Calculated properties

## an O vacancy near the interface of amorphous Al2O3 on amorphous In3GaZn2O8, 0.4 Å into the amorphous Al2O3 from interface 2, total charge +1, reaction: H in the O vacancy → the vacancy + H on a nearby anion
r²SCAN results
remark: one path at one site in one model; not checked against measurements
forward activation energy: 1.69 eV

## elementary step NH3* → NH2* + H* on EtCp-covered Ru(0001) (1.9 EtCp nm⁻²), A = 1.59 nm²
harmonic transition-state theory on rev-vdW-DF2 results
remark: this method missed its lab check on clean surfaces' barriers
log10 of the forward rate constant in s⁻¹ at 200 °C: 3.5
log10 of the forward rate constant in s⁻¹ at 300 °C: 5.1
log10 of the forward rate constant in s⁻¹ at 400 °C: 6.3
log10(k_rev/s⁻¹) at 300 °C, per site at unit coverages: 1.7
log10 of the unblocked reaction probability per gas-surface encounter at 300 °C (no blocking by the layer): -4.3

## Mn at the Ru(0001)/TiN(111) coincidence interface with Ti-terminated TiN, solute at the most open of the Ru sites, 1.01 nm² of interface per solute, matching 16:13 surface unit cells, rotated 13.9°, TiN at 0.3% and 0.3% strain
r²SCAN results
remark: not checked against measurements; an idealized interface, with no sites tried inside the TiN
segregation energy ΔE_seg from a bulk Ru substitutional site (negative if bound): -0.03 eV

## gas-phase dissociative electron attachment e⁻ + SiMe2(OEt)2 → SiMe(OEt)2⁻ + CH3
ωB97M-V//ωB97X-D3(BJ) results
remark: not checked against measurements
0 K thermochemical limit for the reaction: 2.88 eV